First-principles data

With PBEsol+DMFT, we obtain for Ga substituting for Zn (site 2 of 2) in MnZn3Te4 (space group P-42m) (1 in 12) a long-time d-shell moment in the paramagnet (maximum over sites) of 4.771 Bohr magnetons and a largest instantaneous d-shell moment m_inst of 4.796 Bohr magnetons.
With r²SCAN, we obtain for Sr4Ag (space group Pm-3m) an a of 6.287 Å.
With SCAN+rVV10, we obtain for neutral V_Sn (next to 4 S and 2 Te) in HfSnS₂Te₂ (space group Cm, #8) (36-atom cell) (remark: doubtful: a reported test of magnetic order or of stability may not show what is said of it) a D(E) averaged from about 0.4 eV below to about 0.4 eV above E_F of 0.127 states/eV per atom.
Calculations on neutral V_Ag in Sc₄AgCu₂Zn (space group R-3m, #166) (32-atom cell, from the pure elements) with MACE-MPA-0 (machine-learned potential) yield a defect formation energy of 1.2 eV.
With HSE06+D3(BJ), we obtain for Sb_S (site 6 of 8) in Ta₂WVS₈ (space group P3m1, #156) (1 in 24) a maximum local spin moment of 1.143 Bohr magnetons.
With rMS-RPBEl, we obtain for the (101) facet of LaCr₂P₂ (space group I4/mmm, #139) (3.6 Å film) a magnetic moment of 0.3 μB per atom.
Calculations on a (11-20) slab of ZnSnSbBi (about 9 Å thick (on the ordered crystal's own axes), with As for the outermost Bi) with r²SCAN yield a computed minimum direct band gap of 0.429 eV.
Calculations on a neutral Al interstitial in Ga3Al4As6Sb (space group Imm2) (28-atom cell, from the pure elements) with HSE (remark: doubtful: it includes the strain energy of another functional's geometry) yield a defect formation energy of 3.2 eV.
Calculations on I substituting for Br (1-fold site) in Rb2TeBr6 (space group I4/m) (1 in 24) with r²SCAN yield an a of 7.618 Å, a unit-cell parameter c of 11.21 Å, a ⟨d_NN⟩ at the dopant site of 2.912 Å and a per-atom volume change ΔV/V_0 of 1.271 %.
In the lab, Pb0.8Sn0.2Te (alloy, Fm-3m) shows a band gap of 0.21 eV (300 K, p-type, near-surface region, from extrapolation of capacitance curve, electrolyte capacitance-voltage). Calculations on the (100) facet of Pb₄SnTe₅ (space group Immm, #71) (4.5 Å film) with HSE yield a computed minimum direct band gap of 1.582 eV.
Calculations on the (010) facet of ScZr₅Rh₆ (space group Cmmm, #65) (13.8 Å film) with HSE yield a work function φ of 4.0 eV.
With HISS, we obtain for the (10-10) facet of GdNiAl (space group P-62m, #189) (17.7 Å film) (remark: doubtful: it includes the strain energy of another functional's geometry) a surface energy per unit area of 1.5 J/m^2.
Calculations on ZrGeO4 (space group I41/a) with MACE-MPA-0 (machine-learned potential) yield a formation energy of -2.7 eV atom⁻¹.
Calculations on the (11-20) facet of Ba₂PI (space group R-3m, #166) (11.7 Å film) with vdW-DF-C09 yield a computed minimum direct band gap of 1.203 eV.
With GGA-PBEsol, we obtain for Co₅Si (space group P4/mmm, #123) a shear sound speed (polycrystalline) of 3.533 km s⁻¹ and an elastic Debye temperature θ_D of 538.6 K.
Calculations on As substituting for Si in Y4SiPTe2 (space group P2/m) (1 in 4) with HSE yield a D(E) averaged from about 0.4 eV below to about 0.4 eV above E_F of 0.266 states/eV per atom.